With r2SCAN+rVV10, we obtain for In2BiSe4 (Imma) a crystallographic density Dx of 6.14 g cm⁻³, a decomposition energy (negative if stable) of 87 meV/atom, an atomization energy per atom of 3.17 eV atom⁻¹ and a DOS at EF of 0.24 per eV per atom. With r2SCAN+rVV10, we obtain for SrMg2Bi2 (P-3m1) a K0 of 38 GPa. With r2SCAN+rVV10, we obtain for tetradymite-type Sb2Te2Se a phononic thermal conductivity κph parallel to the crystallographic a axis at 300 K from the BTE at the r2SCAN level of 2.55 W m⁻¹ K⁻¹, a r2SCAN lattice thermal conductivity κL in the b direction at 300 K from the phonon Boltzmann equation of 2.55 W m⁻¹ K⁻¹, a κL along c at 300 K (r2SCAN-BTE) of 0.68 W m⁻¹ K⁻¹, a phonon mean free path at 50% cumulative lattice thermal conductivity at 300 K (BTE, r2SCAN) of 21.4 nm, a κL (avg., isotopically pure, 300 K, r2SCAN-BTE) of 1.93 W m⁻¹ K⁻¹ and a four-phonon scattering rate of heat-carrying phonons normalized to their total rate at 300 K (Boltzmann equation, r2SCAN functional) of 9.6 %. With ensemble Monte Carlo (on r2SCAN's valleys corrected by HSE06), we obtain for Li2HgGeO4 (I-42m) a drop in electron drift velocity from its peak to its value at twice the peak field at 600 K of 33 %, a peak electron drift velocity at 600 K of 1.658 10⁷ cm/s, an applied field at 600 K needed to bring electrons to 90% of their highest drift velocity of 410 kV/cm, a Monte Carlo electron mobility along the field at 600 K of 43 cm²/(V s), an electric field at peak electron drift velocity at 600 K of 550 kV/cm and an average carrier energy for electrons at 600 K under a 100 kV/cm applied field of 0.088 eV. With perturbation theory (r2SCAN), we obtain for In2CdSiAs4 (I-42m) an ion-clamped dielectric constant passed to AMSET of 11.9. With DFT (r2SCAN), we obtain for GaAg3 (P-6m2) an E_f of 0.01 eV atom⁻¹. Calculations on layered perovskite Nb2Sr2O7 (Cmc21) with hybrid DFT (HSE06) yield a calculated Eg of 4.20 eV. When it is measured, the band gap is 4.0 eV (layered perovskite). Calculations on CdIn2Se4 (I-42m) (temperature: 300, mass of: In, mass: 69.7) with Boltzmann equation in r2SCAN+rVV10, with In's mass set to 69.7 yield a wave-like tunneling fraction of the lattice thermal conductivity at 300 K from the Boltzmann transport equation in r2SCAN with the mass of one element altered of 2.09 %, a four-phonon scattering fraction for heat-carrying modes at 300 K from the Boltzmann transport equation with r2SCAN and an altered atomic mass for one element of 12.1 %, a phonon MFP at 50% κL accumulation at 300 K from the r2SCAN BTE with the atomic mass of one element modified of 46.4 nm, a r2SCAN phonon thermal conductivity in the a direction at 300 K from Boltzmann transport theory with one element's mass artificially altered of 4.80 W m⁻¹ K⁻¹, a b-direction κph at 300 K from the Peierls–Boltzmann equation at the r²SCAN level, with one element assigned a different atomic mass of 4.80 W m⁻¹ K⁻¹ and a phonon thermal conductivity in the c direction at 300 K from the BTE with r2SCAN force constants and one element assigned a different mass of 3.29 W m⁻¹ K⁻¹.